When the reaction CHC(C)O* + O* → CC(C)O* + OH* on Mo(321) is calculated with rev-vdW-DF2 (remark: this method missed its lab check), the activation energy E_a (reference: reactants adsorbed separately) is 1.88 eV.
We ran r2SCAN+rVV10//rev-vdW-DF2 on the surface reaction CH3CH2C(O)CHCCHC* + O* ⟶ CH3CHC(O)CHCCHC* + OH* on the Ru(0001) slab (remark: the same calculation in rev-vdW-DF2 missed its lab check; the barrier may be too low, as DFT didn't follow the whole path) and found that its activation energy E_a (reference: reactants adsorbed separately) is 1.41 eV.